DFT results

| crystal | space group | system | functional | remark | result |
|---|---|---|---|---|---|
| iridium | No. 225 | Ti_Ir-H_i pair, 108-site supercell, 3.37 Å apart, sharing 3 host neighbours, H beside 6 Ir | r²SCAN | not checked against measurements | E<sub>b</sub> (positive if bound) 0.055 eV |
| single Sc atom on free-standing ML 1T-HfS<sub>2</sub> with a top-bottom S vacancy pair at the shortest possible separation | - | - | HSE06+rVV10 on r²SCAN+rVV10 geometries | the same calculation in r2SCAN+rVV10 missed its lab check; a site away from the opening is lower | −ΔE<sub>ads</sub> at the most stable site, relative to the free atom 4.41 eV; ΔE<sub>min</sub> (ref. adatom on pristine sheet) -0.58 eV |
| aluminum | No. 225 | complex of substitutional Mn_Al with off-centre F_Al, 108-site supercell, 3.51 Å apart, on lattice sites 4.88 Å apart, sharing 2 host neighbours, F beside 3 Al | RPBE on rescaled r²SCAN geometries | the same calculation in r2SCAN missed its lab check on indium's pairs in Cu and Ag; may include binding to the vacancy beside F; may not be converged with the k-mesh | E<sub>b</sub> (positive if bound) 0.035 eV |
| Co | Fm-3m | Ti-O pair (Ti on Co's site and interstitial O), 108-site supercell, 3.96 Å apart, sharing 1 host neighbour, O beside 6 Co, antiparallel moments | PBEsol on rescaled r²SCAN geometries | not checked against measurements | E<sub>b</sub> (positive if bound) -0.017 eV |
| single Sc atom on free-standing ML 1T-PtS<sub>2</sub> with a top-bottom S vacancy pair at the shortest possible separation | - | - | HSE06+rVV10 on r²SCAN+rVV10 geometries | the same calculation in r2SCAN+rVV10 missed its lab check; the empty opening is metastable; a lower state that displaces an atom of the sheet isn't counted | −ΔE<sub>ads</sub> at the most stable site, relative to the free atom 6.62 eV; ΔE<sub>min</sub> (ref. adatom on pristine sheet) -2.20 eV |
| Mo | Im-3m | Mg-N pair (Mg on Mo's site and interstitial N), 108-site supercell, 2.25 Å apart, sharing 4 host neighbours, N beside 5 Mo | PBEsol on rescaled r²SCAN geometries | not checked against measurements; the interaction reaches far, so further shells and periodic images may matter | E<sub>b</sub> (positive if bound) 0.413 eV |
| lone cadmium adatom on suspended monolayer 1H-WS<sub>2</sub> with one W and three of its coordinating S atoms missing, cut from the upper surface | - | - | r²SCAN+rVV10 | this method missed its lab check | −ΔE<sub>ads</sub> at the most stable site, relative to the free atom 1.07 eV; ΔE<sub>TS</sub> for atom permeation, referenced to the gas-phase atom -0.54 eV; most favorable site energy measured from bulk cadmium 0.25 eV; energy of the penetration transition state referenced to bulk Cd 0.79 eV; ΔE<sub>min</sub> (ref. adatom on pristine sheet) -0.86 eV; transition-state energy for passing through the sheet, relative to an adatom on the pristine sheet -0.33 eV |
| rhodium metal | No. 225 | Cu_Rh-O_i pair, 108-site supercell, 4.20 Å apart, sharing 1 host neighbour, O beside 4 Rh | RPBE on rescaled r²SCAN geometries | not checked against measurements | E<sub>b</sub> (positive if bound) 0.037 eV |